## formation of RuCl2(CO)2* and CO* from RuCl2(CO)3* on ruthenium (0001) precovered with CH3 at an areal density of 3.9 × 10¹⁴ cm⁻², 1.02 nm² cell
r²SCAN+rVV10//rev-vdW-DF2 results
remark: the same calculation in rev-vdW-DF2 missed its lab check on clean surfaces' barriers
ETS relative to the gas-phase reactant: -4.66 eV
change in apparent activation energy relative to the clean surface, both measured from the gas phase: 0.57 eV

## amorphous InGaZnO_x (In/Ga/Zn molar ratio 1/1/2), Zn atom (bonded to 4 O; 2.43 Å from the defect) at interstitial H (charge -1; as a hydroxyl; nearest metals Ga at 2.3 Å, Zn at 2.4 Å, In at 3.0 Å, Ga at 3.1 Å and In at 3.1 Å)
r2SCAN results
remark: such values missed their lab check; a learned potential made the glass; it may ionize in a larger cell; metals trap two of the electrons, and in HSE06 such forms are almost never as stable as charge +1
QCC C_Q for Zn-67: 11.6 MHz
electric field gradient asymmetry parameter: 0.79